DFT results

In₇Al intermetallic in Fm-3m, Cd-on-In substitution (next to 12 In), site fraction 1/28 by BLYP (remark: doubtful) -> density of states within about 0.4 eV of the Fermi level 0.577 states/eV per atom
zirconium titanium antimonide ZrTi₆Sb₆ in P6/mmm by HISS -> density of states within about 0.4 eV of the Fermi level 0.301 states/eV per atom
strontium rhodium iridium germanide SrRhIrGe₂ in I-4m2, neutral Ge-on-Rh antisite defect, simulation box of 25 atoms by r2SCAN -> density of states within about 0.4 eV of the Fermi level 0.356 states/eV per atom
Zr₆C₃O₂ in C2/m by PBEsol -> density of states within about 0.4 eV of the Fermi level 0.294 states/eV per atom, shear modulus (Hill average) 118.8 GPa, Young's modulus (Hill average) 297.0 GPa, Poisson's ratio (Hill average) 0.249, longitudinal speed of sound in a polycrystal 7.174 km/s, transverse speed of sound in a polycrystal 4.145 km/s
delta-Sb₂Te, Ti-on-Sb substitution (site 2 of 3), site fraction 1/24 by rev-vdW-DF2 -> density of states within about 0.4 eV of the Fermi level 0.313 states/eV per atom, spin polarisation near the Fermi level 24.63 %, net spin moment of the cell 0.899 μB, largest spin moment on one atom 0.786 μB
ScCoPdZn intermetallic in F-43m, Ni-on-Pd substitution, site fraction 1/8 by r2SCAN -> density of states within about 0.4 eV of the Fermi level 0.461 states/eV per atom
Mg₂PtPd intermetallic in Cmmm, neutral Pt-site vacancy, simulation box of 32 atoms by WC -> density of states within about 0.4 eV of the Fermi level 0.273 states/eV per atom
magnesium lanthanum nickel silicide MgLaNi₂Si₂ in C2/m, Zn-on-Ni substitution, site fraction 1/8 by PBEsol -> density of states within about 0.4 eV of the Fermi level 0.570 states/eV per atom
titanium molybdenum aluminum carbide TiMoAlC in P6₃mc, neutral C-on-Al antisite defect, simulation box of 32 atoms by PBEsol -> density of states within about 0.4 eV of the Fermi level 0.459 states/eV per atom
Pt4Si in P4/nmm by optB88-vdW -> density of states within about 0.4 eV of the Fermi level 0.629 states/eV per atom
ZrPd₂ intermetallic in I4/mmm, neutral Zr-on-Pd antisite defect, simulation box of 27 atoms by v2-sregTM -> density of states within about 0.4 eV of the Fermi level 0.567 states/eV per atom
zirconium niobium carbide Zr₆NbC₇ in R-3m, Hf-on-Zr substitution (site 1 of 3), site fraction 1/18 by rev-vdW-DF2 -> density of states within about 0.4 eV of the Fermi level 0.216 states/eV per atom
In₆AsSb₅ in Amm2 by HSE06 -> density of states within about 0.4 eV of the Fermi level 0.270 states/eV per atom
zirconium tin silicide Zr₅Sn₃Si in P6₃/mcm, As-on-Sn substitution, site fraction 1/12 by PBEsol -> density of states within about 0.4 eV of the Fermi level 0.553 states/eV per atom
yttrium germanide Y₅Ge₃ in Fmmm, neutral H interstitial, simulation box of 32 atoms by r2SCAN+SOC -> density of states within about 0.4 eV of the Fermi level 0.836 states/eV per atom
TaV₅Rh₂ intermetallic in P-4m2 by LDA -> density of states within about 0.4 eV of the Fermi level 1.011 states/eV per atom
AuBi2Sb in R-3m, neutral Sb vacancy, 28-atom cell by LDA -> density of states within about 0.4 eV of the Fermi level 0.487 states/eV per atom
Pt₃Au₂ intermetallic in P-3m1 by r2SCAN -> density of states within about 0.4 eV of the Fermi level 0.881 states/eV per atom
Nb₃Au₂ intermetallic in I4/mmm, Ru-on-Nb substitution (next to 2 Au and 12 Nb), site fraction 1/15 by rev-vdW-DF2 -> density of states within about 0.4 eV of the Fermi level 0.651 states/eV per atom
Ti10Al3Sb3 in P-62m by r2SCAN -> density of states within about 0.4 eV of the Fermi level 0.778 states/eV per atom
CoNi7Ge4 in Pm, neutral Ni vacancy (site 3 of 7), 24-atom cell by PBEsol -> density of states within about 0.4 eV of the Fermi level 0.528 states/eV per atom
iridium palladium silicide IrPdSi in F-43m by r2SCAN+D3(BJ) -> density of states within about 0.4 eV of the Fermi level 0.354 states/eV per atom
Si₈C₇Ge in Pmm2, neutral Si-site vacancy (site 4 of 6), simulation box of 32 atoms by PBEsol+D3(BJ)-ATM -> density of states within about 0.4 eV of the Fermi level 0.163 states/eV per atom
InGa₂NAs₂ in Imm2 by OFR2 -> density of states within about 0.4 eV of the Fermi level 0.086 states/eV per atom